{"compound": "L12 TiRh3", "system": "Zn_Rh, 1-in-24 replacement", "method": "HSE06", "substitution energy [eV]": 0.11}
{"compound": "Ge3SiC4", "space_group": "Cm", "system": "(010) surface, 16.3 Å film", "method": "PBEsol", "E_vac − E_F [eV]": 4.79}
{"compound": "hexagonal Ca2 Pd3 Sb1", "space_group": "P63/mmc", "system": "(10-10) facet, 4.8 Å slab", "method": "PBEsol", "mean density of states in a window of roughly ±0.2 eV centred on E_F [states/eV per atom]": 0.633}
{"compound": "tetragonal Cu1 N2 P1", "space_group": "I-42d", "system": "Ir_Cu, 1-in-10 replacement", "method": "DD-r²SCANH", "computed energy of the lowest unoccupied state relative to the highest occupied state [eV]": 1.921}
{"compound": "hexagonal Cu6 La2 P3", "space_group": "P-62m", "system": "(10-10) facet, 12.4 Å slab", "method": "HSE06", "E_vac − E_F [eV]": 2.69}
{"compound": "hexagonal Cu3 Sn1", "space_group": "P63/mmc", "system": "(0001) facet, 8.5 Å slab", "method": "LDA", "remark": "doubtful: it includes the strain energy of another functional's geometry", "surface formation energy [J/m²]": 1.27}
{"compound": "rhombohedral ordered Mg0.4Zn0.6S0.6Te0.4", "space_group": "R3m", "system": "(11-20) facet, 6.1 Å slab", "method": "r2SCAN", "ionization potential [eV]": 5.84}
{"compound": "antifluorite Li2O", "system": "Ru_Li, 1-in-32 replacement", "method": "r²SCAN+rVV10", "M_tot per cell [μ_B]": 3, "largest local magnetic moment (spin contribution) [μ_B]": 2.164}
{"compound": "trigonal Ge1 Mg2 O4", "space_group": "P-3m1", "method": "PBEsol", "CBM effective mass [mₑ]": 0.37}
{"compound": "rhombohedral As1 Ga1 In1 N1", "space_group": "R3m", "method": "HSE06", "remark": "doubtful: it includes the strain energy of another functional's geometry", "formation energy per atom [eV/atom]": 0.04}
{"compound": "MgZnSiO4", "space_group": "Pmc21", "method": "HSE06", "computed largest eigenvalue gap in the neighborhood of the Fermi level [eV]": 5.478, "computed energy of the lowest unoccupied state relative to the highest occupied state [eV]": 5.478}
{"compound": "tetragonal N4 V3 W3", "space_group": "P4mm", "system": "v_V⁰ (site 2 of 3), 40-atom cell, μ_i = μ_i(pure element)", "method": "PBEsol", "formation energy E_f [eV]": 2.36}
{"compound": "orthorhombic Al1 Cu1 Pt2", "space_group": "Pmmm", "method": "r²SCAN+rVV10", "mean density of states in a window of roughly ±0.4 eV centred on E_F [states/eV per atom]": 0.234}
{"compound": "tetragonal Ca1 Ge6 Ni4", "space_group": "I-42m", "system": "(001) facet, 8.7 Å slab", "method": "r2SCAN", "surface formation energy [J/m²]": 0.68}
{"compound": "monoclinic Al2 Ga1 P1 Sb2", "space_group": "Cm", "method": "PBEsol", "average volume per atom [Å³ per atom]": 25.7}
{"compound": "scheelite-type SrMoO4", "space_group": "I41/a", "system": "Co substituting for Mo, 25% Co", "method": "LDA", "M_tot per cell [μ_B]": 1, "largest local magnetic moment (spin contribution) [μ_B]": 0.503}